First-principles data

crystal  symmetry  method  partial DOS of Lu 5d states at EF per eV and Lu atom  partial DOS of Lu 4f states at EF per eV and Lu atom  partial DOS of Ir 5d states at EF per eV and Ir atom  partial DOS of Ge 4s states at EF per eV and Ge atom  partial DOS of Ge 4p states at EF per eV and Ge atom
Lu5Ir4Ge10  P4/mbm  r²SCAN  0.38  0.003  0.36  0.029  0.22